DFT results

Within PBEsol on rescaled r2SCAN geometries, a free-standing 0.43 nm thick (10-11) film of TaSi2 [P6222] (11 atomic layers, both faces Si-terminated and cut 0.67 Å above the next Si layer) (remark: functionals differ widely on its moments) is found to have a maximum atomic magnetic moment of 0.12 μB, an algebraically smallest magnetic moment on any atom (largest moment defined as positive) of 0.00 μB and a sum of local magnetic moments per 11-atom cell of 0.22 μB.